Calculated properties

r2SCAN gives a dilute Cu solute in HfNi4P2 (space group P42/mnm) (remark: it replaces Ni; with a chemical potential of -0.34 eV for the replaced atom) a ΔH_sol (elemental solute reference) of 0.25 eV. r2SCAN with HSE06 band edges predicts that a Sr vacancy in SrSi7N10 (space group Pc) (growth conditions most conducive to defect formation) has a defect formation energy ΔHD,q (q = +1, EF = EV) of 5.70 eV, a defect formation energy ΔHD,q (q = -1, EF = EV) of 6.16 eV and a defect formation energy ΔHD,q (q = -2, EF = EV) of 7.88 eV. HSE06 gives Mg-site B in rock-salt MgO (remark: shallow levels aren't counted) a most positive stable net charge of 1 e. r2SCAN with HSE06 band edges gives Te-site Pm in Cu10Te4S13 (space group Cm) (Wyckoff position 2a (0.21, 0, 0.53)) (remark: 4f levels left out) a (+1/-1) transition level above the valence band of 0.50 eV and a (+1/-1) transition level below the conduction band of 0.75 eV. r2SCAN+rVV10 gives Au2SeBr3 (space group P-1) an electron affinity of an isolated layer of 5.93 eV, a geometric thickness of one layer (without vdW radii) of 4.95 Å, a bulk layer spacing d of 5.49 Å and a shortest distance between atoms in adjacent layers of 3.41 Å. HSE06 gives C7H7ClCoN2O4 (space group C2/c) a calculated band gap of the monolayer of 3.98 eV. r2SCAN predicts that a neutral O vacancy in Bi2S6O21 (space group P-1) (Wyckoff position 2i (0.23, 0.7, 0.03), O-rich limit) has an energy of formation of 1.89 eV. r2SCAN with HSE06 band edges predicts that antisite Na on the Mg sublattice in Na6MgS4 (space group P6_3mc) (growth conditions most conducive to defect formation) has an energy of defect formation with the Fermi level at the gap centre of 0.58 eV.